First-principles data

Compound & Symmetry & System & Method & Remark & Surface energy [J m⁻²] \\
\hline
Nb$_4$AlC$_2$As (11-20) surface & P-6m2 & 4.8 Å thick film & PBEsol & - & 2.6 \\
CoTi$_2$S$_4$ (010) surface & C2/m & 6.6 Å thick film & MACE-MPA-0 (machine-learned potential) & - & 0.8 \\
Zr$_5$Ru (110) surface & P4/mmm & 9.2 Å thick film & r2SCAN & - & 1.6 \\
Ta$_2$NbWC$_3$ (11-20) surface & R3m & 6.2 Å thick film & PBEsol & - & 3.5 \\
LaAu$_2$ (110) surface & Imma & 9.8 Å thick film & HSE12s & doubtful: it includes the strain energy of another functional's geometry & 1.0 \\
InGa3P3As & R3m & (11-20) surface, 4.0 Å film & PBEsol & - & 0.6 \\
Ca2HfO4 & Pbam & (100) surface, 11.4 Å film & PET-OMat-S (machine-learned potential) & - & 1.3 \\
SrCoAsO$_6$ (11-20) surface & P312 & 7.3 Å thick film & PET-OMat-S+D3(BJ) (machine-learned potential) & - & 0.9 \\